compound; space group; case; functional; result
GaB3N2P2; Amm2; at 3 GPa; DFT-PBEsol; "longest distance from N to its first shell of neighbours 1.872 Å; change in volume -1.720 %"
orthorhombic ZrTi3V2N6; Pmm2, orthorhombic; (001)-plane biaxial strain: -0.8%; DFT-PBEsol; "longest distance from N to its first shell of neighbours 2.217 Å; strain normal to the (001) plane 0.605 %"